First-principles data

| formula | space group | functional | result | expt. |
|---|---|---|---|---|
| cerium rhodium silicide CeRh2Si | Cmcm, No. 63 | r2SCAN | electrons per atom (filled shells, Ce 5d) 2.1; band centre from the Fermi level (filled shells, Ce 5d) -2.64 eV; electrons per atom (filled shells, Ce 4f) 1.1; band centre from the Fermi level (filled shells, Ce 4f) -0.52 eV; electrons per atom (filled shells, Rh 4d) 8.4; band centre from the Fermi level (filled shells, Rh 4d) -2.81 eV | - |
| barium rhodium boride BaRh3B2 | P6/mmm, No. 191 | r2SCAN | field gradient Vzz (B) 0.20 ×10²¹ V/m²; field gradient's asymmetry (B) 0.00; quadrupole coupling size (B) 0.195 MHz; highest NQR line (B) 0.097 MHz | - |
| Hf3TiP4 | P3m1 | r2SCAN | width of hyperbolic range 0.00 eV; mean interband ε2 from 800 to 2500 nm 36 | - |
| intermetallic La3Ir2In3 | P-62m, No. 189 | r2SCAN | reflectance (450 nm) 45 %; reflectance (550 nm) 60 %; reflectance (633 nm) 61 %; reflectance (650 nm) 61 % | - |
| intermetallic HfGaAl6 | Cmmm, No. 65 | r2SCAN | bulk modulus 94 GPa | - |
| LiMgN | Pnma | r2SCAN | elastic constant (C44) 69.8 GPa; elastic constant (C55) 76.9 GPa; elastic constant (C66) 125 GPa | - |
| intermetallic Pu3Al | Pm-3m, No. 221 | r2SCAN | shear modulus 39.6 GPa; Young's modulus 97.4 GPa; Poisson ratio 0.23; density 12.6 g/cm³; hydrostatic bulk modulus 60.0 GPa; universal anisotropy index 0.21 | Pu3Al (SrPb3 type, P4/mmm): density = 13.45 g/cm³ (X-ray diffraction) |
| intermetallic HoPdZn | P-62m, No. 189 | r2SCAN | width of hyperbolic range 0.00 eV; mean interband ε2 from 800 to 2500 nm 48 | - |
| cesium cerium fluoride Cs5Ce2F12 | C2/m, No. 12 | r²SCAN+U | mean Bader basin volume (Cs) 35.1 Å³; mean Bader basin volume (Ce) 15.4 Å³; mean Bader basin volume (F) 16.1 Å³ | - |
| niobium boride Nb2B3 | Cmcm, No. 63 | r2SCAN | interband ε2 (3 eV) 14; interband ε2 (5 eV) 12 | - |
| K2Be(SeO4)2·2H2O | P21/c | r²SCAN shifted to the HSE06 gap | refractive index at long wavelengths 1.56; electronic permittivity 2.43; refractive index at 589 nm 1.57; birefringence at long wavelengths 0.009; birefringence at 589 nm 0.009; Abbe number 62 | - |
| Hf3Ir5B2 | P4/mbm | r2SCAN | permittivity at 633 nm (ε1) 19; permittivity at 633 nm (ε2) 15 | - |
| MgZrAgZn | F-43m | r2SCAN | elastic constant (C11) 126 GPa; elastic constant (C12) 80.8 GPa; elastic constant (C44) 63.8 GPa | - |
| rubidium cerium samarium sulfide Rb4Ce3SmS8 | R-3m, No. 166 | r²SCAN+rVV10 | formation energy -2.13 eV/atom | - |
| samarium molybdenum selenide SmMo6Se8 | R-3, No. 148 | r2SCAN | states at the Fermi level per eV per atom of its element (Sm 5d) 0.23; states at the Fermi level per eV per atom of its element (Mo 4d) 0.86; states at the Fermi level per eV per atom of its element (Se 4p) 0.28 | - |
| Ba3PuSe7 | Imm2 | r²SCAN+rVV10 | effective density of valence states at 300 K 2.1e+19 per cm³; distance to the next valence band of its spin 0.10 eV; distance to the valence top of the other spin 0.18 eV | - |
| intermetallic Sc6Ru7Al16 | Fm-3m, No. 225 | r2SCAN | elastic constant (C11) 211 GPa; elastic constant (C12) 105 GPa; elastic constant (C44) 97.6 GPa | - |
| manganese chromium chloride MnCrCl6 | C2, No. 5 | r²SCAN+U+rVV10 | energy above hull 13 meV/atom; density 2.92 g/cm³ | - |
| Y2Pd4AuGe3 | P-4m2 | r2SCAN | states at the Fermi level 0.63 per eV per atom | - |
| TlMnAuS2 | Cmme | r²SCAN shifted to the HSE06 gap | refractive index at 589 nm (along a) 3.62; refractive index at 589 nm (along b) 3.31; refractive index at 589 nm (along c) 3.34 | - |
| Y4AlGe4 | C2/m | r2SCAN | absorption of a small sphere in water (400 to 700 nm) 13 μm²/μm³; absorption of a small sphere in water (700 to 1350 nm) 6.4 μm²/μm³ | - |
| RbTl2PuI6 | R3 | r²SCAN+rVV10 | electron density of states mass 18 m_e; effective density of conduction states at 300 K 2e+21 per cm³; distance to the next conduction band of its spin 0.00 eV; distance to the conduction bottom of the other spin 1.70 eV; hole density of states mass 17 m_e; effective density of valence states at 300 K 1.7e+21 per cm³ | - |
| intermetallic Mn2Pt9Au | P4/mmm, No. 123 | r2SCAN | net magnetic moment 0.80 μB/atom | - |
| TlCo2CrCl8 | R-3 | r²SCAN+U+rVV10 | electron mass (in the ab plane) 6.1 m_e; electron mass (along c) 2.6 m_e | - |
| scandium chloride Sc7Cl12 | R3, No. 146 | r2SCAN | elastic constant (C15) 1.6 GPa | - |
| TlGe3Br7 | C2/m, No. 12 | r²SCAN+rVV10 | volume 28.5 Å³/atom | - |
| francium thallium lutetium fluoride Fr2TlLuF6 | Fm-3m, No. 225 | r2SCAN | distance to the next valence band 0.83 eV | - |
| yttrium nickel germanide Y4NiGe8 | Pmm2, No. 25 | r2SCAN | resistivity times mean free path along worst axis 65.5 ×10⁻¹⁶ Ω m² | - |
| Hf3Ru4Ge | Pmmm | r2SCAN | interband ε2 (0.5 eV) 30; interband ε2 (0.75 eV) 27; interband ε2 (1 eV) 23; interband ε2 (1.25 eV) 24; interband ε2 (1.5 eV) 25; interband ε2 (2 eV) 20 | - |
| CaFe2(SeO3)4 | P1 | HSE06 | sizes of the largest moments within atomic spheres (Fe) 4.04 μB | - |
| La2Ir4AsP3 | P-4m2, No. 115 | r2SCAN | mean Bader basin volume (La) 19.1 Å³; mean Bader basin volume (Ir) 19.1 Å³; mean Bader basin volume (As) 14.6 Å³; mean Bader basin volume (P) 14.9 Å³ | - |
| K2IrBr2F4 | C2/m, No. 12 | r2SCAN | formation energy -1.96 eV/atom | - |